Q: What does PBE give for a two-dimensional (2D) nanosheet of hexagonal NbOSe in P63mc (2 layers)?
A: The DOS within ~0.2 eV of EF is 1.217 states/eV per atom.

Task: estimate the PBEsol result for monoclinic Hf2V2CN3 in C2/m.
Answer: DOS within ~0.2 eV of EF 0.495 states/eV per atom

Q: What does PBEsol give for the (0001) hcp copper surface (22.7 Å film)?
A: The DOS within ~0.2 eV of EF is 0.339 states/eV per atom.

Task: estimate the PBEsol result for the (001) cubic indium surface in Fm-3m (16.4 Å film) (remark: doubtful).
Answer: DOS within ~0.2 eV of EF 0.510 states/eV per atom

Task: estimate the r2SCAN result for the (010) surface of Pt2AgCu4Al3 in Cm (8.4 Å film).
Answer: DOS within ~0.2 eV of EF 0.366 states/eV per atom

Q: What does LDA give for tetragonal CsFe2As2 in I4/mmm?
A: The DOS within ~0.2 eV of EF is 0.872 states/eV per atom, the near-EF spin polarization is -68.40 % and the largest local magnetic moment (spin contribution) is 0.954 Bohr magnetons.

Task: estimate the PBEsol result for a (111) slab of TiPt3 (about 9 Å thick, with Ni for the outermost Pt).
Answer: DOS within ~0.2 eV of EF 0.683 states/eV per atom

Task: estimate the PBE result for the (010) monoclinic AgAl3 surface in C2/m (5.9 Å film).
Answer: DOS within ~0.2 eV of EF 0.615 states/eV per atom

Q: What does PBEsol give for the (100) surface of TaWSi4 in C2/m (16.0 Å film)?
A: The DOS within ~0.2 eV of EF is 0.423 states/eV per atom.

Task: estimate the PBE+SOC result for a (001) slab of titanium disilicide (about 8 Å thick, with Zr for the outermost Ti).
Answer: DOS within ~0.2 eV of EF 0.570 states/eV per atom

Q: What does LDA give for the (001) alpha-molybdenum disilicide surface in I4/mmm (3.9 Å film)?
A: The DOS within ~0.2 eV of EF is 1.203 states/eV per atom.

Q: What does PBE give for the (010) surface of HfTiSi2 in Pmn21 (19.9 Å film)?
A: The DOS within ~0.2 eV of EF is 0.441 states/eV per atom.

Task: estimate the PBE result for the (11-20) surface of CoAg in R-3m (6.8 Å film).
Answer: DOS within ~0.2 eV of EF 1.077 states/eV per atom, near-EF spin polarization -68.88 % and largest local magnetic moment (spin contribution) 1.874 Bohr magnetons

Task: estimate the PW91 result for the (111) surface of CaSr3 in Pm-3m (3.4 Å film) (remark: doubtful).
Answer: DOS within ~0.2 eV of EF 0.352 states/eV per atom

Task: estimate the PBE result for the (100) orthorhombic VCoSi surface in Pnma (6.0 Å film) (remark: doubtful).
Answer: DOS within ~0.2 eV of EF 0.851 states/eV per atom

Task: estimate the PBE result for hexagonal molybdenum mononitride in P63/mmc.
Answer: DOS within ~0.2 eV of EF 0.398 states/eV per atom

Task: estimate the PBEsol result for the (101) surface of W2B in I4/mcm (3.6 Å film).
Answer: DOS within ~0.2 eV of EF 0.704 states/eV per atom

Q: What does PBEsol give for the (100) tetragonal Ir3Rh surface in I4/mmm (7.6 Å film)?
A: The DOS within ~0.2 eV of EF is 1.575 states/eV per atom.

Q: What does optB88-vdW give for a two-dimensional (2D) nanosheet of rhombohedral Pt2STe in R3m (1 layer)?
A: The DOS within ~0.2 eV of EF is 0.578 states/eV per atom.

Task: estimate the LDA result for ZrTiSi2 in Pmn21.
Answer: DOS within ~0.2 eV of EF 0.314 states/eV per atom

Q: What does PBEsol give for the (100) surface of WMoSi4 in C2/m (11.8 Å film)?
A: The DOS within ~0.2 eV of EF is 0.446 states/eV per atom.

Task: estimate the LDA result for a two-dimensional (2D) nanosheet of monoclinic ZrPtS2Te2 in Pm (2 layers).
Answer: DOS within ~0.2 eV of EF 0.281 states/eV per atom

Q: What does PBE+D3(BJ) give for trigonal vanadium disulfide in P-3m1?
A: The DOS within ~0.2 eV of EF is 0.686 states/eV per atom and the Fermi velocity averaged over the Fermi surface is 3.404 10⁵ m/s.

Task: estimate the PBEsol result for the (110) full-Heusler Co2FeAl surface (4.0 Å film).
Answer: DOS within ~0.2 eV of EF 1.017 states/eV per atom, near-EF spin polarization -50.34 % and largest local magnetic moment (spin contribution) 2.589 Bohr magnetons